{"compound": "Li2SnN2", "space_group": "P-3m1", "system": "(11-20) slab, 6.5 Å thick film", "method": "revPBE+D3(BJ)", "ionisation energy [eV]": 4.19}
{"compound": "ordered Sn0.5Si0.25Ge0.25O2", "space_group": "Immm", "system": "neutral O vacancy (next to 1 Ge and 2 Sn), 24 atoms per supercell", "method": "PBEsol0", "remark": "doubtful", "computed largest E_g near the Fermi energy [eV]": 1.915}
{"compound": "alpha-aluminium oxide", "system": "(0001) slab, 4.4 Å thick film", "method": "GGA-PBEsol", "ionisation energy [eV]": 5.59}
{"compound": "rutile stannic oxide", "system": "Cl substituting for O, 1-in-32 replacement", "method": "MACE-MPA-0+D3(BJ) (machine-learned potential)", "substitutional energy [eV]": 3.03}
{"compound": "Li4SiGeO6", "space_group": "Cm", "method": "GGA-PBEsol", "directional harmonic mean hole mass ⟨1/m_h*⟩⁻¹ [mₑ]": 2.568, "shear modulus (VRH average) [GPa]": 45.15, "E_VRH [GPa]": 113.2, "frequency of the highest optical mode at Γ in the computed cell [1/cm]": 1001, "mixing energy relative to Li2GeO3 and Li2SiO3 in the Cmc21 structure [meV per atom]": 2.343, "isotropic Poisson ratio (VRH)": 0.254}
{"compound": "Sc2BiO4Br", "space_group": "P4/mmm", "system": "(1 0 1) slab, 3.6 Å thick film", "method": "r²SCAN", "remark": "doubtful: it includes the strain energy of another functional's geometry", "surface energy γ [J/m2]": 0.60}
{"compound": "Mg3ZnO4", "space_group": "Cmmm", "method": "mBJ", "remark": "doubtful", "directional harmonic mean hole mass ⟨1/m_h*⟩⁻¹ [mₑ]": 1.637}
{"compound": "Ag9InSnSb", "space_group": "P4mm", "system": "neutral B in an interstitial position, 24 atoms per supercell", "method": "LDA", "near-Fermi-level density of states (DOS, window half-width ≈ 0.4 eV) [states/eV per atom]": 0.290}
{"compound": "SrAg2", "space_group": "Imma", "system": "(1 1 0) slab, 6.0 Å thick film", "method": "GGA-PBE", "E_vac − E_F [eV]": 2.70}
{"compound": "zinc-blende CdS", "space_group": "F-43m", "method": "HSE06", "computed energy band gap [eV]": 2.21, "measured": "band gap 2.4 eV (sphalerite)"}
{"compound": "GeSnSiN4", "space_group": "Pm", "method": "GGA-PBE", "remark": "doubtful", "directional harmonic mean hole mass ⟨1/m_h*⟩⁻¹ [mₑ]": 1.848}
{"compound": "Ba4ZrTiSn2O12", "space_group": "I4/mmm", "method": "GGA-PBE", "remark": "doubtful: it includes the strain energy of another functional's geometry", "mixing energy relative to Ba2TiSnO6 and Ba2ZrSnO6 in the P4/mmm structure [meV per atom]": -1.012}